Simulation summary

MgHg2S3 (P-3m1) | PET-OMAD-S (machine-learned potential) | shear modulus (Hill average) 13.34 GPa | Young's modulus (Hill average) 37.75 GPa | elastic constant C11 111.1 GPa | elastic constant C12 54.16 GPa | elastic constant C13 54.72 GPa | elastic constant C33 111.6 GPa
hexagonal W2Ti (P6_3/mmc) | EAM (force field) | shear modulus (Hill average) 72.39 GPa | Young's modulus (Hill average) 190.8 GPa | elastic constant C11 284.3 GPa | elastic constant C12 119.5 GPa | elastic constant C13 123.3 GPa | elastic constant C33 270.0 GPa
rhombohedral ordered In0.8Al0.2Sb0.4As0.6 (R3m) | MACE-MPA-0 (machine-learned potential) | shear modulus (Hill average) 20.12 GPa | Young's modulus (Hill average) 52.99 GPa | elastic constant C11 80.87 GPa | elastic constant C12 34.61 GPa | elastic constant C13 28.98 GPa | elastic constant C33 87.76 GPa
W2Nb2CN (P3m1) | MACE-MPA-0 (machine-learned potential) | shear modulus (Hill average) 92.47 GPa | Young's modulus (Hill average) 250.2 GPa | elastic constant C11 454.3 GPa | elastic constant C12 183.9 GPa | elastic constant C13 210.7 GPa | elastic constant C33 428.3 GPa